Simulation summary

SnZrTeSSe2, atomically thin sheet; DFT-r2SCAN (remark: doubtful); work function: 5.63 eV
delta-WN [#187], (11-20) surface plane, thickness t = 8.5 Å; rev-vdW-DF2; work function: 4.74 eV [experiment: WN (phase not stated): work function = 5 eV]
Ni2Ag3, (100) thin film, approximately 8 Å thick, with Mg on the outermost Ag sites; DFT-PBEsol; work function: 3.77 eV
MoReS4, sheet; DFT-PBEsol; work function: 4.49 eV
TiMoN2 [P-3m1], (10-10) surface, 9.9 Å film; DFT-PBE; work function: 4.17 eV
TaS2, sheet; DFT (LDA); work function: 6.19 eV
trigonal Te, (0001) surface plane, thickness t = 4.0 Å; DFT-PBE; work function: 4.08 eV [experiment: Te (A8, P3121): work function = 4.73 eV (thermionic)]
MoAs2 [#12], (100) surface plane, thickness t = 7.9 Å; DFT-PBE; work function: 4.55 eV